Simulation summary

We ran GGA-PBE on stannite Cu2ZnGeSe4 [No. 121] (at 6 GPa) and found that its a is 5.504 Å, its c-axis length is 11.01 Å, its volumetric mass density is 5.786 g/cc, its ⟨d_NN⟩ is 2.367 Å, its shortest Zn nearest-neighbour distance is 2.438 Å and its distance from Zn to its farthest first-shell neighbor is 2.438 Å. As measured, Cu2ZnGeSe4 (stannite, I-42m) at ambient pressure has a = 5.62, c = 11.06 Å. As measured, Cu2ZnGeSe4 (tetragonal stannite, I-42m) at ambient pressure has a density of 5.54 g/cm³ (calculated from X-ray cell).
We ran GGA-PBE on MnPtPd2Fe4 [Pmmm] and found that its volume per atom is 13.8 Å^3/atom.
We ran GGA-PBEsol on a sheet of Sn2GeSe6 and found that its ionization potential (IP) is 5.93 eV.
We ran SevenNet-0+D3(BJ) (machine-learned potential) on trigonal Hg4Se3Te [No. 156] and found that its volume per atom is 31.0 Å^3/atom.
We ran DFT-LDA on orthorhombic Ga [No. 64] (-2% uniaxial strain along [010]) and found that its lowest zone-centre optic mode frequency (negative when imaginary) is 60.81 cm-1.
We ran GGA-PBEsol on MoP [P63/mmc] (+3% uniaxial strain along [1-100]) and found that its strain energy is 10.53 meV/atom and its applied uniaxial stress (σ > 0 for tension) is 7.993 GPa.
We ran r²SCAN on rhombohedral GaAlN2 [No. 160] and found that its volume per atom is 11.7 Å^3/atom.
When trigonal LiAlS2 [No. 156] (-1.5% biaxial strain in the (0001) plane) is calculated with GGA-PBE, the theoretical direct gap E_g,dir is 1.729 eV.